DFT results

With BEEF-vdW, we obtain for Ga$_{3}$AlNi$_{4}$Y$_{8}$ (#139) (remark: doubtful: it includes the strain energy of another functional's geometry) a formation energy referenced to the P4/mmm phases of Y$_{2}$NiGa and Y$_{2}$NiAl of 1.656 meV atom⁻¹.